{"formula": "triclinic Sn5CdTe3Se3", "sg": "P1", "xc": "PET-MAD-S 1.6 (machine-learned potential)", "remark": "doubtful: the cell and its end members may not have kept one structure", "Sn5CdSe6–Sn5CdTe6 mixing energy (C2/m endmembers as reference) [meV/atom]": 3.285}